At the PBEsol+D3(BJ) level, the AuSn₃Sb (001) surface [P2₁/c] (slab thickness = 5.9 Å) (remark: doubtful: it includes the strain energy of another functional's geometry) shows a surface energy of 0.72 J/m².
According to HSE06, the Rb₂NaCrF₆ (110) surface [Fm3̄m] (slab thickness = 5.9 Å) has a net magnetic moment of 0.30 μB per atom.
At the r2SCAN level, a neutral H interstitial in Mg4Pd3 [R-3] (28-atom cell) shows a density of states within about 0.4 eV of the Fermi level of 0.343 states/eV per atom.
At the PBEsol level, Hg substituting for Cd (site 6 of 6) in CdS [Cm] (1 in 18) shows a substitution energy of 0.91 eV.
At the LDA level, a neutral V_Se center (site 2 of 5) in Sn₃GeS₃Se₅ [P3m1] (relative to the pure elements, supercell of 48 atoms) (remark: doubtful: it includes the strain energy of another functional's geometry) shows a formation energy of 1.30 eV.
At the optB88-vdW level, the LaAuCuGa₂ (110) surface [P4/nmm] (slab thickness = 6.5 Å) (remark: doubtful: it includes the strain energy of another functional's geometry) shows a surface energy of 1.30 J/m².
According to LDA, a Hf_Cu center in chalcopyrite-type CuPN₂ (1-in-10 replacement) (remark: doubtful: it includes the strain energy of another functional's geometry) has a substitution energy of 2.50 eV.
According to HSE06, GdPd₂Si [Pnma] has a net magnetic moment of 1.79 μB per atom.
At the PBEsol level, a neutral V_Nb center in FeNbF₆ [Fm3̄m] (calculated in a cell of 32 atoms) (remark: doubtful: the result may have an error that comes from the set-up or the analysis) shows a largest spin moment on one atom of 3.588 μB.
According to MGGAC, MnIrCoAl [F4̄3m] has a net magnetic moment of 1.06 μB per atom.
At the rVV10 level, a two-dimensional structure of Sn₂NiF₆ [P3̄] (2-layer) (remark: doubtful) shows a hole mass (harmonic mean over directions) of 4.762 m_e.
At the HSEsol level, the Pb₂CdSTe₂ (112̄0) surface [P3̄m1] (slab thickness = 8.7 Å) shows a calculated band gap of 1.45 eV.
At the r2SCAN level, a neutral Hᵢ center in Ba₄Ga [I4/m] (calculated in a cell of 25 atoms) shows a largest shift of a host atom of 0.207 Å.
At the EV93 level, a Gd_Bi center in tetragonal zircon BiVO₄ [I4₁/amd] (1-in-6 replacement) shows a calculated widest gap near the Fermi level of 2.610 eV and a calculated gap between filled and empty levels of 2.610 eV.
According to r2SCAN, the (101) surface of NbW4Mo5 [P4/mmm] (9.3 Å film) has a mean distance to the nearest neighbour of 2.621 Å, a distance between the film's outermost nuclei of 8.359 Å and a shortest distance between two atoms of 2.548 Å.
At the PBEsol level, Mg₂ZnO₃ [P4/nmm] shows a calculated smallest direct gap of 3.173 eV.
At the HISS+SOC level, the CoGeTe (001) surface [Pbca] (slab thickness = 16.5 Å) shows an electron affinity of 4.37 eV.
According to PBEsol+DMFT, the TaCrAlC (101̄0) surface [P6₃mc] (slab thickness = 7.7 Å) has a largest lasting moment of a d shell in the paramagnet of 3.037 μB and a largest instantaneous moment of a d shell of 3.399 μB.
According to HSEsol, the Ni₃Ga₂Al (112̄0) surface [P3̄m1] (slab thickness = 8.1 Å) (remark: doubtful: it includes the strain energy of another functional's geometry) has a surface energy of 1.64 J/m².
According to r2SCAN, the InAl₃As₃Sb (112̄0) surface [R3m] (slab thickness = 4.2 Å) has an electron affinity of 3.61 eV.
According to MACE-MPA-0 (machine-learned potential), Ba₂AgSbO₆ [I4/m] has a volume of 15.7 Å³ per atom.
At the HSE06+D3 level, Bi3SbP4S4 [P1] shows a density of 5.121 g/cm³, a mean distance to the nearest neighbour of 2.270 Å, a lattice constant a of 6.110 Å, a lattice constant b of 7.363 Å, a lattice constant c of 8.182 Å and a mean distance from Sb to its 2 nearest neighbours of 2.511 Å.
At the CHGNet 0.3.0 (machine-learned potential) level, the In₃Al₂N₂P₃ (100) surface [Imm2] (slab thickness = 5.6 Å) shows a surface energy of 0.48 J/m².
According to r2SCAN+D3(BJ), the (110) surface of Ti8Ta [I4/mmm] (12.2 Å film) has a work function of 4.20 eV.